{"compound": "α-cristobalite SiO2(101) with a single-silanol density of 4.9 nm⁻²", "system": "band of the O-C stretch of CH3 bonded to O (2 modes per cell) at the reacting site after the step O-H* + SiPh(OMe)3 → O-SiPh(OMe)2* + MeOH, supercell cross-section 1.6 nm²", "method": "r²SCAN+rVV10", "remark": "such values missed their lab check in r2SCAN+rVV10; the product may have lower forms", "intensity-weighted mean harmonic frequency [cm^-1]": 1090, "harmonic frequency with H replaced by D [cm^-1]": 1104}
{"compound": "reaction CpH* → (Cp)* + H* on Al-terminated D023-ZrAl3(110)", "method": "RPBE//rev-vdW-DF2", "barrier height from the adsorbed reactant to the transition state [eV]": 0.99, "E_TS − E(gas-phase reactant) [eV]": 0.62}
{"compound": "osmium monosilicide", "space_group": "Pm-3m, #221", "system": "free-standing (111) slab, 2.97 nm thick,, 35 atomic planes, top and bottom surfaces terminated by silicon", "method": "RPBE on rescaled r²SCAN geometries", "Fermi-level DOS per atom [states/(eV atom)]": 0.187}
{"compound": "Si0.5Ge0.5(100)-(2×1) at 1 ML H coverage (one H on each dimer atom)", "system": "band of the Ge-H stretch of GeH bonded to three Si (one mode per cell) at the reacting site before the step Si-H* + Hf(NEtMe)4 → Si-Hf(NEtMe)3* + HNEtMe, supercell cross-section 1.2 nm²", "method": "r²SCAN+rVV10", "remark": "not checked against measurements; one random arrangement of the alloy", "IR intensity per cell with the field normal to the surface [km/mol]": 37}
{"compound": "gaseous CHFI", "system": "name: fluoroiodomethyl radical", "method": "G0W0@ωB97X-D3(BJ)//ωB97X-D3(BJ)", "remark": "not checked against measurements", "E_B of occupied level 7 (numbered from the HOMO, degenerate levels grouped) [eV]": 16.3, "E_B of occupied level 8 (numbered from the HOMO, degenerate levels grouped) [eV]": 16.8, "E_B of occupied level 9 (numbered from the HOMO, degenerate levels grouped) [eV]": 17.3, "E_B of occupied level 10 (numbered from the HOMO, degenerate levels grouped) [eV]": 18.4, "E_B of occupied level 11 (numbered from the HOMO, degenerate levels grouped) [eV]": 20.9, "E_B of occupied level 12 (numbered from the HOMO, degenerate levels grouped) [eV]": 21.3}
{"compound": "titanium disilicide", "space_group": "Cmcm, #63", "system": "Ir-on-Si substitution (IrSi), most favorable crystallographically distinct site, rich conditions limited only by the pure elements or spontaneous vacancies, no other intermetallics or compounds included", "method": "PBEsol on r²SCAN geometries", "remark": "not checked against measurements", "defect formation energy of dissolved Ir, Ti-rich chemical potentials, bulk Ir reference [eV]": -1.33, "defect formation energy of dissolved Ir, Si-rich chemical potentials, bulk Ir reference [eV]": -0.33}
{"compound": "4H-carborundum", "system": "Cl-on-C substitution next to N in an interstitial position (Cl_C–N_i), 4H polytype, charge -1, spin 1/2, on the hexagonal site of C, about Cs symmetry, nucleus: N with 3 Si at 1.77 to 1.85 Å, part of the defect, 4.09 Å from the atom with the most spin", "method": "r²SCAN on HSE06 geometries", "remark": "in a test radical the isotropic part was over 25% off the all-electron value", "¹⁴N isotropic hyperfine coupling constant [MHz]": 1.24, "nitrogen-14 anisotropic hyperfine parameter (A∥ − a)/2 [MHz]": 0.28}
{"compound": "monoclinic gallium sesquioxide", "system": "Be-on-Ga substitution next to a Ge-on-Ga substitution (BeGa–GeGa), charge +1, spin 1/2, on the Ga site with 4 O at a mean 1.84 Å and the Ga site with 4 O at a mean 1.84 Å, about C1 symmetry, nucleus: Be with 4 O at 1.60 to 1.90 Å, part of the defect, 1.9 Å from the atom with the most spin", "method": "DFT-HSE06", "integrated p spin density inside the atomic PAW sphere [electrons]": -0.005}
{"compound": "the reaction CH3CH2I* → CH2CH2I* + H* on Ru(0001) precovered with 4.9 I per nm²", "system": "1.02 nm² cell", "method": "harmonic transition-state theory on r²SCAN+rVV10//rev-vdW-DF2", "remark": "the same calculation in rev-vdW-DF2 missed its lab check on clean surfaces' barriers; an adsorbed state may be short-lived", "log10 of the site-normalized backward rate constant in s⁻¹ at unit coverages, 300 °C": 7.9}
{"compound": "fluorinated bixbyite In2O3(111), with 10.1 F per nm²", "system": "recoil ejection of O from the surface, O atom 1.27 Å below the topmost atom, with 3 O-In bonds to the surface, 7.199 eV recoil along the outward surface normal, 1.78 nm² cell, 0 K, single trajectory", "method": "r²SCAN molecular dynamics", "height gained by the oxygen atom after 5.89 fs [Å]": 0.54, "height gained by the oxygen atom after 12.62 fs [Å]": 1.07, "height gained by the oxygen atom after 19.97 fs [Å]": 1.50, "height gained by the oxygen atom after 32.21 fs [Å]": 2.02, "height gained by the oxygen atom after 47.99 fs [Å]": 2.51, "height gained by the oxygen atom after 68.99 fs [Å]": 3.01}
{"compound": "pristine TiN(100)", "system": "C atom (in C2H5; bonded to 2 H and C, and to Ti of the surface) of the adsorbed product of the step GaEt3 → GaEt2* + Et*, at a coverage of 0.86/nm²", "method": "PBEsol ΔSCF on r²SCAN+rVV10 geometries", "remark": "not checked against measurements; the product may have lower forms", "ΔBE (C 1s, adsorbate-free surface WF added) vs. C bonded to 3 H and C in TEGa gas [eV]": -4.13}
{"compound": "cubic Dy2O3 (dysprosium sesquioxide)", "space_group": "Ia-3, no. 206", "system": "Pd replacing Dy, on the 8a site with 6 O neighbours at a mean 2.28 Å", "method": "DD-RSH-CAM", "r_min(Pd–O), charge state q = -1 [Å]": 2.30, "magnitude of the Pd displacement from its lattice site for defect charge -1 [Å]": 0.00, "r_min(Pd–O), charge state q = -2 [Å]": 2.37, "magnitude of the Pd displacement from its lattice site for defect charge -2 [Å]": 0.00, "r_min(Pd–O), charge state q = -3 [Å]": 2.08, "magnitude of the Pd displacement from its lattice site for defect charge -3 [Å]": 1.27}
{"compound": "S-doped 2H-MoTe2 (P63/mmc) with 2.08% of Te sites substituted (5.4×10²⁰ cm⁻³)", "system": "layered bulk crystal, periodic neutral dopants, pristine r2SCAN+rVV10 cell, no SOC", "method": "LAK on r²SCAN+rVV10 geometries", "remark": "not checked against measurements", "ΔE_V on doping (host-core aligned) [eV]": 0.020, "spectral weight retained by the valence band edge [%]": 99, "S share of the VB edge [%]": 1.0, "energy shift of the bottom of the conduction band on doping, with the cores of the host atoms lined up [eV]": 0.010, "fraction of spectral weight preserved at the conduction band edge [%]": 96, "sulfur character of the conduction band edge [%]": 0.4}
{"compound": "hydroxylated α-Al2O3(0001) (15.3 bridging OH/nm²)", "system": "band of the symmetric C-H stretch of CH3 bonded to Al (2 modes per cell) at the reacting site after the step O-SiMe3* + AlMe3 → O-AlMe2* + SiMe4 (earlier: SiMe3(NMe2) binds at O-H and loses NMe2 as HNMe2), supercell cross-section 1.4 nm²", "method": "DFT-PBEsol", "remark": "not checked against measurements; the product may have lower forms", "IR intensity per cell with the field normal to the surface [km/mol]": 2.7}
{"compound": "HCOOH(ad) → COOH(ad) + H(ad) on Mo(110) with toluene precoverage 1.1 nm⁻²", "system": "cell cross-section 1.75 nm^2", "method": "r²SCAN+rVV10//rev-vdW-DF2", "remark": "the same calculation in rev-vdW-DF2 missed its lab check on clean surfaces' barriers; the barrier may be too high, as the path starts above the reactants' lowest state", "barrier height from the adsorbed reactant to the transition state [eV]": 0.36, "reverse E_a relative to isolated adsorbed products [eV]": 0.92}
{"compound": "N_O defect near the interface of SiO2 with the polar faces of GaN", "system": "interface 2 between GaN (N face, (000-1)) and amorphous SiO2, 2.6 Å into the SiO2, 2 Si nearest neighbours", "method": "DFT-r2SCAN", "remark": "one site in one model; the same calculation in HSE06 missed its lab check", "Fermi level position above the GaN VBM where the stable charge state changes between +1 and 0 [eV]": 0.52, "Fermi level position above the GaN VBM where the stable charge state changes between 0 and -1 [eV]": 1.60}